| Compound | Space group | Case | Functional | Distance between As and its nearest neighbor N in the +2 charge state [Å] | Magnitude of the As displacement from its lattice site for defect charge +2 [Å] | Distance between As and its nearest neighbor N in the 0 charge state [Å] | Magnitude of the As displacement from its lattice site for defect charge 0 [Å] |
|---|---|---|---|---|---|---|---|
| ordered In0.125Al0.875N | No. 8 | arsenic substitutional on indium (AsIn), chemically ordered alloy | r²SCAN | 1.82 | 0.01 | 1.92 | 0.01 |